Calculated properties

formula	space group	method	minimum first-shell distance around Zn [Å]	distance from zinc to the furthest atom in its first coordination sphere [Å]
Cd2Zn3O5	Cm	hybrid DFT (HSE06)	1.962	2.004